DFT results

isolated In atom on the clean (10-10) surface of wurtzite-phase ZnO, unreacted adsorbed state by r2SCAN+rVV10 (remark: this method missed its lab check) => adatom adsorption energy vs. free atom, sign chosen so that positive means bound 2.34 eV
one Zn adatom on 4H-polytype SiC(0001) with every top Si capped by one H, unreacted adsorbed state by rev-vdW-DF2 (remark: the same calculation in r2SCAN+rVV10 missed its lab check) => adatom adsorption energy vs. free atom, sign chosen so that positive means bound 0.09 eV
a single Pt adatom on bare C54-TiSi2(001), including any reaction with the surface by DFT-PBEsol (remark: the same calculation in r2SCAN+rVV10 missed its lab check; it reacts with the surface, and a lower structure may well be missing; the program warned about an electronic state; the thin slab distorts; the surface is metastable, as it has a lower form) => adatom adsorption energy vs. free atom, sign chosen so that positive means bound 7.06 eV
a single Sn adatom on monolayer MoTe2, unreacted with the surface by rev-vdW-DF2 (remark: the same calculation in r2SCAN+rVV10 missed its lab check; the program warned about an electronic state) => adatom adsorption energy vs. free atom, sign chosen so that positive means bound 1.18 eV
Nb adatom (single) on α-cristobalite SiO₂(101), F density 4.9 nm⁻², unreacted adsorbed state by DFT-PBEsol (remark: the same calculation in r2SCAN+rVV10 missed its lab check; rests on an intact structure that is metastable against reacting with the surface; the program warned about an electronic state) => adatom adsorption energy vs. free atom, sign chosen so that positive means bound 0.41 eV
a single Ir adatom on bare InP(110), including any reaction with the surface by r2SCAN+rVV10 (remark: this method missed its lab check; it reacts with the surface, and a lower structure may well be missing) => adatom adsorption energy vs. free atom, sign chosen so that positive means bound 6.34 eV
a single Nb adatom on bare MgO(100), unreacted with the surface by HSE06+D3(BJ)//r2SCAN+rVV10 (remark: the same calculation in r2SCAN+rVV10 missed its lab check) => adatom adsorption energy vs. free atom, sign chosen so that positive means bound 1.82 eV
a single Mn adatom on hydroxylated monoclinic HfO2(-111), with 2.3 terminal OH and 2.3 bridging OH per nm², unreacted with the surface by HSE06+D3(BJ)//r2SCAN+rVV10 (remark: the same calculation in r2SCAN+rVV10 missed its lab check) => adatom adsorption energy vs. free atom, sign chosen so that positive means bound 0.99 eV
single Nb atom adsorbed on the pristine β-Si₃N₄(0001) surface, unreacted adsorbed state by r2SCAN+rVV10 (remark: this method missed its lab check; rests on an intact structure that is metastable against reacting with the surface; the surface is metastable, as it has a lower form) => adatom adsorption energy vs. free atom, sign chosen so that positive means bound 6.96 eV
Nb/GaAs(110) (single adatom, bare surface), unreacted adsorbed state by r2SCAN+rVV10 (remark: this method missed its lab check) => adatom adsorption energy vs. free atom, sign chosen so that positive means bound 4.27 eV
single iridium atom supported on bare m-WO₃(001), unreacted adsorbed state by r2SCAN+rVV10 (remark: this method missed its lab check; an atom lies within the surface) => adatom adsorption energy vs. free atom, sign chosen so that positive means bound 3.82 eV
Mn/RuO₂(110) (single adatom, bare surface), unreacted adsorbed state by r2SCAN+rVV10 (remark: this method missed its lab check; the slab's magnetism may be an artefact) => adatom adsorption energy vs. free atom, sign chosen so that positive means bound 3.91 eV